DFT results

HSE06 run on HfWMo2S8 [C2, monoclinic] finished: calculated E_gap = 0.17 eV
mBEEF run on SbAsN2O2 [P1, triclinic] finished: E_mix (ref. SbNO and AsNO, both Cc) = -9.856 meV/atom